| crystal | system | functional | net dipole moment [D] | average length of the Fe–C bonds [angstrom] |
|---|---|---|---|---|
| gaseous Fe(C20H28) (C20H28 has SMILES CC(C)(C)C([c-]1cccc1)C([c-]1cccc1)C(C)(C)C) | from the crystal with space group C2, 3 formula units per primitive cell, an ordered model of a disordered crystal | rev-vdW-DF2 | 0.64 | 2.020 |